Simulation summary

- (110) Hf3CuC surface (Cmcm), film 12.6 angstroms in thickness: r²SCAN calculated band-gap energy 0.00 eV
- Hf2Sn, (001) film, about 14 Å thick: TM calculated band-gap energy 0.00 eV
- (100) stannite Cu2CdSiTe4 surface, film 12.2 angstroms in thickness: HSE06 calculated band-gap energy 1.02 eV
- Al6P5Sb (C2): HISS calculated band-gap energy 2.08 eV
- zirconium monosulfide (P4/nmm): MS1 calculated band-gap energy 0.00 eV; vs experimental value: ZrS (NaCl type, Fm-3m): band gap = 0 eV (a metal, no gap)
- Ca3Ga2O6 (I4/mmm): HSE06 calculated band-gap energy 3.29 eV
- (001) CoPd2 surface (I4/mmm), film 5.5 angstroms in thickness: r²SCAN calculated band-gap energy 0.00 eV
- Ag2HgBr4 (I-42m), (101) surface, 16.1 Å film: HISS calculated band-gap energy 3.06 eV